Computed values

Task: estimate the harmonic transition-state theory on r²SCAN+rVV10//rev-vdW-DF2 result for the reaction W(CH3NCH2)(N(CH3)2)* → W(N(CH3)2)* + CH3NCH2* on Si-terminated tetragonal WSi2(112) (remark: the same calculation in rev-vdW-DF2 missed its lab check on barriers; the surface itself rearranges; a much lower path may exist; an earlier saddle may be higher).
Answer: log10 of the site-normalized backward rate constant in s⁻¹ at unit coverages, 300 °C 6.3

Task: estimate the harmonic transition-state theory on optB88-vdW//rev-vdW-DF2 result for the reaction Al(iPr-amd)I* → Al(iPr-amd)* + I* on Al/Ni-terminated NiAl(110) (iPr-amd: N,N'-diisopropylacetamidinate) (remark: the same calculation in rev-vdW-DF2 missed its lab check on barriers).
Answer: log10 of the site-normalized backward rate constant in s⁻¹ at unit coverages, 300 °C 10.6

Task: estimate the harmonic transition-state theory on optB88-vdW//rev-vdW-DF2 result for the reaction CoH(PF3)3* → CoH(PF3)2* + PF3* on Al/Co-terminated CoAl(110) (remark: the same calculation in rev-vdW-DF2 missed its lab check on barriers; a lower path, on which other bonds change too, may exist; a reactant or product has no intact minimum).
Answer: log10 of the site-normalized backward rate constant in s⁻¹ at unit coverages, 300 °C 2.3

Task: estimate the harmonic transition-state theory on r²SCAN+rVV10//rev-vdW-DF2 result for Ta(CO)₄* dissociation to Ta(CO)₃* + CO* on TaSi₂(101̄2)-Si (remark: the same calculation in rev-vdW-DF2 missed its lab check on barriers; the barrier may be too low, as DFT didn't follow the whole path).
Answer: log10 of the site-normalized backward rate constant in s⁻¹ at unit coverages, 300 °C 3.4

Task: estimate the harmonic transition-state theory on r²SCAN+rVV10//rev-vdW-DF2 result for the conversion of AlF* + H* to Al* + HF* over RuAl(100) with Al termination (remark: the same calculation in rev-vdW-DF2 missed its lab check on barriers; a lower path, on which other bonds change too, may exist).
Answer: log10 of the site-normalized backward rate constant in s⁻¹ at unit coverages, 300 °C 8.3

Q: What does harmonic transition-state theory on r²SCAN+rVV10//rev-vdW-DF2 give for the decomposition of HCN* into CN* and H* over Si/Ti-terminated TiSi₂(131) in the C54 phase (lattice constants ordered a < b < c) (remark: the same calculation in rev-vdW-DF2 missed its lab check on barriers)?
A: The log10 of the site-normalized backward rate constant in s⁻¹ at unit coverages, 300 °C is 8.1 and the log10 of the reactive sticking probability at 300 °C is 0.0.

Task: estimate the harmonic transition-state theory on optB88-vdW//rev-vdW-DF2 result for the reaction SiI3OC(CH3)(CHC(CH3)(O))* → SiI2OC(CH3)(CHC(CH3)(O))* + I* on Si-terminated MnP-type RhSi(011) (axes b < a < c) (remark: the same calculation in rev-vdW-DF2 missed its lab check on barriers).
Answer: log10 of the site-normalized backward rate constant in s⁻¹ at unit coverages, 300 °C -3.1 and log10 of the reactive sticking probability at 300 °C 0.0

Q: What does harmonic transition-state theory on RPBE//rev-vdW-DF2 give for the reaction MoCp2(NH)* → MoCp2* + NH* on Mo/N-terminated β-Mo2N(001) (remark: the barrier may be far too high, as the path may not begin at the reactant's lowest pose)?
A: The log10 of the site-normalized backward rate constant in s⁻¹ at unit coverages, 300 °C is 2.9.

Task: estimate the harmonic transition-state theory on RPBE//rev-vdW-DF2 result for the reaction H2* → 2 H* on Ru(0001) precovered with 1.9 PhEt per nm² (1.59 nm² cell, PhEt: ethylbenzene).
Answer: log10 of the site-normalized backward rate constant in s⁻¹ at unit coverages, 300 °C 2.3 and base-10 logarithm of the reaction probability per incident gas molecule at 300 °C, if not blocked by the layer -3.3

Q: What does harmonic transition-state theory on RPBE//rev-vdW-DF2 give for the reaction NH3* + I* → NH2* + HI* on Al-terminated Al3Ta(110)?
A: The log10 of the site-normalized backward rate constant in s⁻¹ at unit coverages, 300 °C is 9.7.

Task: estimate the harmonic transition-state theory on r²SCAN+rVV10//rev-vdW-DF2 result for the decomposition of surface-bound MoOI₂ to surface-bound MoOI and iodine adatom on Mo(321) (remark: the same calculation in rev-vdW-DF2 missed its lab check on barriers).
Answer: log10 of the site-normalized backward rate constant in s⁻¹ at unit coverages, 300 °C 8.7

Task: estimate the harmonic transition-state theory on optB88-vdW//rev-vdW-DF2 result for the reaction SiH2Br* → SiH2* + Br* on Si-terminated hexagonal MoSi2(10-11) (remark: the same calculation in rev-vdW-DF2 missed its lab check on barriers; the surface itself rearranges).
Answer: log10 of the site-normalized backward rate constant in s⁻¹ at unit coverages, 300 °C 7.2

Q: What does harmonic transition-state theory on optB88-vdW//rev-vdW-DF2 give for the reaction Cu(P(CH3)3)(acac)* + H* → Cu(P(CH3)3)* + Hacac* on Al-terminated θ-CuAl2(001) (Hacac: acetylacetone (enol), acac: acetylacetonate) (remark: the same calculation in rev-vdW-DF2 missed its lab check on barriers; the barrier may be far too high, as the path may not begin at the reactant's lowest pose; probably too high; only an estimate, as no saddle converged)?
A: The log10 of the site-normalized backward rate constant in s⁻¹ at unit coverages, 300 °C is 3.1.

Task: estimate the harmonic transition-state theory on RPBE//rev-vdW-DF2 result for H₂O₂* → 2 OH* on W(110) (remark: no saddle, as the path falls straight to the products; a reactant or product has no intact minimum).
Answer: log10 of the site-normalized backward rate constant in s⁻¹ at unit coverages, 300 °C -16.1

Q: What does harmonic transition-state theory on optB88-vdW//rev-vdW-DF2 give for SiH₃SiH₂SiH₂(ads) → SiH₂SiH₂(ads) + SiH₃(ads) on mixed-terminated (Co/Si) CoSi(100) (remark: the same calculation in rev-vdW-DF2 missed its lab check on barriers)?
A: The log10 of the site-normalized backward rate constant in s⁻¹ at unit coverages, 300 °C is 10.1.

Q: What does harmonic transition-state theory on optB88-vdW//rev-vdW-DF2 give for the surface reaction RhCl_ad → Rh_ad + Cl_ad on O/Rh(211) (O precoverage 7.5 atoms nm⁻²) (in-plane cell area 1.07 nm²) (remark: the same calculation in rev-vdW-DF2 missed its lab check on clean surfaces' barriers; the barrier may be far too high, as the path may not begin at the reactant's lowest pose; the surface itself rearranges; the layer rearranges into a higher form than its reference, and a lower one may exist)?
A: The log10 of the site-normalized backward rate constant in s⁻¹ at unit coverages, 300 °C is 10.1.

Q: What does harmonic transition-state theory on RPBE//rev-vdW-DF2 give for the reaction Ti(CH3CH(CH3)O)4* → Ti(CH3CH(CH3)O)3(CH3C(CH3)O)* + H* on Al-terminated Al3Ti(110) (remark: a lower minimum than the products' lies just after the saddle)?
A: The log10 of the site-normalized backward rate constant in s⁻¹ at unit coverages, 300 °C is 4.5.

Q: What does harmonic transition-state theory on optB88-vdW//rev-vdW-DF2 give for the reaction MoCl5* + Si* → MoCl4* + SiCl* on Si-terminated Mo5Si3(110) (remark: the same calculation in rev-vdW-DF2 missed its lab check on barriers; a bond is so stretched that an adsorbate may be little more than its pieces; further bonds break past the saddle)?
A: The log10 of the site-normalized backward rate constant in s⁻¹ at unit coverages, 300 °C is -6.6.

Task: estimate the harmonic transition-state theory on RPBE//rev-vdW-DF2 result for the decomposition of surface-bound OOH to surface-bound OH and oxygen adatom on Ir(111) (remark: no saddle was found on the path).
Answer: log10 of the site-normalized backward rate constant in s⁻¹ at unit coverages, 300 °C -5.4

Task: estimate the harmonic transition-state theory on optB88-vdW//rev-vdW-DF2 result for CH₃CH(CH₂)CH₃ transfer from Al(CH₃CH(CH₂)CH₃)3Cl* to RhCl₂* forming Al(CH₃CH(CH₂)CH₃)2Cl* and Rh(CH₃CH(CH₂)CH₃)Cl₂* on Al/Rh-terminated RhAl(110) (remark: the same calculation in rev-vdW-DF2 missed its lab check on barriers; an adsorbate has partly split; a much lower path may exist; further bonds break past the saddle).
Answer: log10 of the site-normalized backward rate constant in s⁻¹ at unit coverages, 300 °C -3.5

Task: estimate the harmonic transition-state theory on r²SCAN+rVV10//rev-vdW-DF2 result for the surface reaction NiCl₂* + SiH₃* ⟶ NiCl* + SiH₃Cl* on the Ni/Si-terminated NiSi(111) slab (remark: the same calculation in rev-vdW-DF2 missed its lab check on barriers; further bonds break past the saddle).
Answer: log10 of the site-normalized backward rate constant in s⁻¹ at unit coverages, 300 °C 13.1

Task: estimate the harmonic transition-state theory on rev-vdW-DF2 result for the elementary step cyclo[CCCHCHCH]* ⟶ CCHCHCHC* on the Si-terminated (111) facet of NiSi₂ (remark: this method missed its lab check on barriers; the surface itself rearranges).
Answer: lg(k_rev/s⁻¹) at 300 °C 1.4

Q: What does harmonic transition-state theory on optB88-vdW//rev-vdW-DF2 give for the reaction Ti(N(CH3)2)2Cl* + Al(CH3)3Cl* → Ti(N(CH3)2)2(CH3)Cl* + Al(CH3)2Cl* on Al-terminated γ-TiAl(110) (remark: the same calculation in rev-vdW-DF2 missed its lab check on barriers; only an estimate, as no saddle converged)?
A: The log10 of the site-normalized backward rate constant in s⁻¹ at unit coverages, 300 °C is -1.4.